First-principles data

Compound; Case; Functional; Remark; Mean ICOHP for I-Ge pairs where the added I binds to 1 Ge [eV]; Mean BO(I–Ge) by ICOBI, added I bonded to 1 Ge
Si₀.₅Ge₀.₅(100)-(2×1), one H on each dimer atom, with 4.9 H nm⁻² subsequently substituted by I; surface unit cell of 1.23 nm²; r2SCAN+rVV10; "from a provisional projection; one random arrangement of the alloy"; -5.04; 0.94